According to r²SCAN, a Ga atom (with a share of the trapped electrons; neighbours O at 1.84, 1.92 and 1.92 Å; nearest metal Zn at 2.51 Å; 1.67 Å from the defect) at an O vacancy (charge 0; the missing O was bonded to 1 In, 2 Ga and 1 Zn; nearest metals Ga at 1.7 Å, Zn at 1.8 Å, In at 2.4 Å, Ga at 2.5 Å and Ga at 3.4 Å) in amorphous InGaZnO4 of low density (5.53 g/cm³) (remark: such values missed their lab check; a learned potential made the glass) has a NQCC C_Q for Ga-71 of 25.6 MHz and an electric field gradient asymmetry parameter of 0.53.